Compound	Symmetry	System	Functional	Surface energy [J/m²]
trigonal NiCoAsO6	P-31c, No. 163	(0001) face, outermost layer a half-occupied layer of Ni, subsurface 3 O	r2SCAN meta-GGA	0.95
monoclinic La3Pt4Ga2	C2/m, No. 12	(001) face, outermost layer Pt, subsurface Ga	r2SCAN meta-GGA	0.89
monoclinic Ta3O6N	Cm, No. 8	(010) face, outermost layer Ta3O6N, subsurface Ta3O6N	r2SCAN meta-GGA	1.09
alpha-Np	-	(001) face, outermost layer Np, subsurface Np and Np	r2SCAN meta-GGA	2.17
tetragonal ordered In0.5Ga0.5Sb	I-42d, No. 122	(101) face, outermost layer a half-occupied layer of Sb, subsurface Ga	r2SCAN+rVV10	0.75
hexagonal Mn3Ge	P63/mmc	(0001) surface, ending in Mn3Ge over Mn3Ge	r2SCAN meta-GGA	1.26
orthorhombic Rb2CrF5	Pnma, No. 62	(001) face, outermost layer Rb, subsurface F	r2SCAN+U	0.21
hexagonal CrSi2	-	(10-11) face, outermost layer a half-occupied layer of Si, subsurface Si	r2SCAN meta-GGA	2.35